{"formula": "C13H9NOS", "sg": "P21, monoclinic", "xc": "r2SCAN+rVV10", "mean Bader basin volume (C) [Å³]": 9.7, "mean Bader basin volume (H) [Å³]": 6.4, "mean Bader basin volume (O) [Å³]": 18.4, "mean Bader basin volume (N) [Å³]": 15.7, "mean Bader basin volume (S) [Å³]": 23.8}